- AlB3N4 (#215), +3.38% shear strain between [110] and [001]: HSE06 hybrid DFT computed Eg^dir 4.760 eV
- LiScS2 (#156): r2SCAN meta-GGA computed Eg^dir 2.932 eV